Crystal, System, Method, Remark, Result
amorphous Ga2O3 (a-Ga2O3), "Ga atom (bonded to 5 O; 2.42 Å from the defect) at an O vacancy holding two H (charge +2; as one H on metal and a hydroxyl; the missing O was bonded to 3 Ga; nearest metals Ga at 1.7 Å, Ga at 2.1 Å, Ga at 2.9 Å, Ga at 3.3 Å and Ga at 3.4 Å)", r²SCAN, such values missed their lab check; a learned potential made the glass, quadrupole coupling C_Q of ⁷¹Ga 15.4 MHz; field-gradient asymmetry η 0.20
amorphous In-Ga-O with In:Ga = 1:1, "Ga atom (bonded to 5 O at 1.84 to 2.02 Å), defect-free, melt-quenched sample 5", r²SCAN, "such values missed their lab check; a learned potential made the glass; the sign means little, as η is near 1", quadrupole coupling C_Q of ⁷¹Ga -8.9 MHz; field-gradient asymmetry η 0.92
amorphous In-Ga-Zn-O (In:Ga:Zn = 1:4:1), "Ga atom (bonded to 4 O; 3.97 Å from the defect) at an O vacancy with one H 3.1 Å away (charge -1; as H on metal; the missing O was bonded to 3 Ga; the metals nearest to the vacant site are Ga at 1.6 Å, Ga at 2.3 Å, Ga at 2.6 Å, Ga at 3.0 Å and Zn at 3.2 Å)", r²SCAN, "such values missed their lab check; a learned potential made the glass; it may ionize in a larger cell; metals trap two of the electrons, and in HSE06 such forms are almost never as stable as charge +1; includes a lasting rearrangement of the glass", quadrupole coupling C_Q of ⁷¹Ga -14.3 MHz; field-gradient asymmetry η 0.88
amorphous Ga-Zn-O with Ga:Zn = 5:1, "Ga atom (bonded to 5 O at 1.83 to 2.03 Å), defect-free, melt-quenched sample 5", r²SCAN, such values missed their lab check; a learned potential made the glass, quadrupole coupling C_Q of ⁷¹Ga 17.8 MHz; field-gradient asymmetry η 0.57
amorphous Ga-Zn-O with Ga:Zn = 2:1, "Ga atom (bonded to 4 O at 1.78 to 1.92 Å), defect-free, melt-quenched sample 4", HSE06 on r2SCAN geometries, such values missed their lab check; a learned potential made the glass, quadrupole coupling C_Q of ⁷¹Ga 19.0 MHz
amorphous In-Ga-Zn-O (In:Ga:Zn = 1:3:6), "Ga atom (bonded to 4 O and 1 H; to 4 O without the defect; 1.92 Å from the defect) at interstitial H (charge -1; as H on metal; nearest metals Zn at 1.7 Å, Ga at 1.9 Å, Zn at 2.1 Å, Ga at 2.4 Å and Zn at 2.9 Å)", r²SCAN, such values missed their lab check; a learned potential made the glass; usually not the lowest form at this charge, quadrupole coupling C_Q of ⁷¹Ga -14.5 MHz; field-gradient asymmetry η 0.53
amorphous In-Ga oxide (In:Ga = 1:5), "Ga atom (bonded to 5 O; 3.28 Å from the defect) at interstitial H (charge -1; as H on metal; nearest metals Ga at 1.5 Å, Ga at 2.3 Å, Ga at 2.9 Å, Ga at 3.3 Å and In at 3.4 Å)", r²SCAN, such values missed their lab check; a learned potential made the glass; usually not the lowest form at this charge, quadrupole coupling C_Q of ⁷¹Ga -19.8 MHz; field-gradient asymmetry η 0.65
amorphous In-Ga-O with In:Ga = 1:2, "Ga atom (bonded to 4 O; 3.53 Å from the defect) at an O vacancy with one H 3.4 Å away (charge +1; as H on metal; the missing O was bonded to 1 In and 3 Ga; the metals nearest to the vacant site are Ga at 1.8 Å, Ga at 2.0 Å, Ga at 2.2 Å, In at 2.7 Å and Ga at 3.3 Å)", LAK on r2SCAN geometries, such values missed their lab check; a learned potential made the glass, quadrupole coupling C_Q of ⁷¹Ga 26.6 MHz